[r²SCAN+U] SrCrF4 (space group No. 140) (remark: the magnetic order is undecided): maximum local magnetic moment = 3.07 Bohr magnetons, saturation magnetization = 0.53 T, energy advantage of parallel spin alignment over the best alternative arrangement = 0.0 meV per magnetic atom
[r²SCAN+U] double perovskite Sm2CoMnO6: modulus of rigidity = 81 GPa, tensile modulus = 212 GPa
[rev-vdW-DF2] Nd2Cu2Hg (space group Cmmm): mass density = 9.10 g cm⁻³, energy above the lowest-energy combination of other phases = 1 meV/atom, N(E_F) = 0.84 per eV per atom
[PBEsol] Er2Rh3Si (space group No. 166) (remark: 4f moments left out): magnetization M = 0.0 Bohr magnetons per atom
[r2SCAN] In2IrO6 (space group P42/mnm): K_0 = 187 GPa
[r²SCAN+rVV10] SrCaMgBi2 (space group No. 36): mass density = 5.81 g cm⁻³, energy above the lowest-energy combination of other phases = -30 meV/atom, E_coh = 3.18 eV/atom
[HSE06] monoclinic hafnium molybdate (space group No. 15): magnetization M = 0.0 Bohr magnetons per atom
[r²SCAN+U] almandine (Fe3Al2Si3O12): theoretical band gap = 3.2 eV